First-principles data

DFT (r2SCAN) run on Co [Fm-3m], Mn-H pair (Mn on Co's site and interstitial H), 108-site supercell, 3.05 Å apart, sharing 3 host neighbours, H beside 6 Co (remark: not checked against measurements; r2SCAN overstates cobalt's moment) finished: binding energy Eb (positive values indicate an attractive interaction) = 0.010 eV
DFT (r2SCAN) run on Ru [P6₃/mmc, No. 194], C-P pair (interstitial C and P on Ru's site), supercell, N_sites = 96 (remark: not checked against measurements; the interaction reaches far, so further shells and periodic images may matter) finished: binding energy of the lowest-energy configuration found (positive = attractive) = 0.390 eV